{"formula": "Cl adsorbed on clean Cu(111), coverage 1.5 nm⁻²", "case": "simulation cell with a 0.66 nm² cross-section parallel to the surface", "xc": "r2SCAN+rVV10", "remark": "from a provisional projection", "baseline mean ICOHP per surviving Cu–Cu back bond, prior to modification, surface Cu that goes on to bond 1 added Cl [eV]": -0.86, "ICOHP_avg,after of retained Cu–Cu back bonds for surface Cu coordinated by 1 added Cl [eV]": -0.79}